First-principles data

Calculations on monoclinic GaBa₆Br₅ [No. 12] with r²SCAN+rVV10 yield a states at the Fermi level of 0.40 per eV per atom.

With r2SCAN, we obtain for tetragonal Zn₂Y₃ [No. 123] a mean Bader basin volume (Y) of 22.0 Å³ and a mean Bader basin volume (Zn) of 28.4 Å³.

Calculations on Nb2Ga3 [P4/m] with r2SCAN yield a plasma frequency of 3.24 eV, a rms Fermi velocity of 3.63 ×10⁵ m/s, a resistivity times mean free path of 18.3 ×10⁻¹⁶ Ω m², a lowest plasma frequency of 3.17 eV, a highest plasma frequency of 3.39 eV and a resistivity times mean free path along best axis of 16.3 ×10⁻¹⁶ Ω m².

Calculations on V2Pd2C [R-3m] with r2SCAN yield a shear modulus of 79.8 GPa, a Young's modulus of 212 GPa, a Poisson ratio of 0.33, a density of 8.78 g/cm³, a hydrostatic bulk modulus of 203 GPa and a universal anisotropy index of 0.42.

With r2SCAN, we obtain for trigonal Nb₁₀Ge₆P [No. 162] a mean Bader charge (Nb) of 0.87 e, a mean Bader charge (Ge) of -1.21 e and a mean Bader charge (P) of -1.48 e.

With r2SCAN, we obtain for monoclinic Cu₃Pt₄Rh₂ [No. 12] a nearest neighbours (Pt–Cu) of 2.60 Å and a nearest neighbours (Rh–Cu) of 2.66 Å.

Calculations on tetragonal Bi₄GaIn₁₅ [No. 123] with r²SCAN+rVV10 yield a reflectance (450 nm) of 83 %, a reflectance (550 nm) of 82 %, a reflectance (633 nm) of 80 % and a reflectance (650 nm) of 81 %.

With r2SCAN, we obtain for tetragonal Ni₂ZrGe₃ [No. 139] a colour CIELAB (L*) of 78, a colour CIELAB (a*) of 3, a colour CIELAB (b*) of -1 and a colour CIELAB (C*) of 3.

With r2SCAN, we obtain for monoclinic Ir₃NiGe₄ [No. 6] a bulk modulus of 179 GPa.

Measurements on IrLu (Pm-3m) find a formation enthalpy of -171 kJ/mol (298 K, high temperature calorimetry). Calculations on B2 IrLu with r2SCAN yield a formation energy of -1.01 eV/atom.

Calculations on monoclinic Rh₂Ca₂As [No. 15] with r2SCAN yield an absorption of a small sphere in water (400 to 700 nm) of 18 μm²/μm³ and an absorption of a small sphere in water (700 to 1350 nm) of 4.2 μm²/μm³.

Calculations on monoclinic ScK₂F₅ [No. 12] with r2SCAN yield a distance to the next valence band of 0.00 eV.

With r2SCAN, we obtain for Ti6NSe2 [C2/m] a volume of 14.6 Å³/atom.

Calculations on tetragonal IrCoYGe₂ [No. 119] with r2SCAN yield an electrons per atom (filled shells, Y 4d) of 2.1, a band centre from the Fermi level (filled shells, Y 4d) of -2.93 eV, an electrons per atom (filled shells, Co 3d) of 7.9, a band centre from the Fermi level (filled shells, Co 3d) of -1.88 eV, an electrons per atom (filled shells, Ir 5d) of 8.1 and a band centre from the Fermi level (filled shells, Ir 5d) of -3.49 eV.

With r2SCAN, we obtain for tetragonal Ga₄Ta₂Zr [No. 139] a formation energy of -0.42 eV/atom.

With r2SCAN, we obtain for orthorhombic FeYC₂ [No. 38] a states at the Fermi level per eV per atom of its element (Y 4d) of 0.036, a states at the Fermi level per eV per atom of its element (Fe 3d) of 0.067 and a states at the Fermi level per eV per atom of its element (C 2p) of 0.017.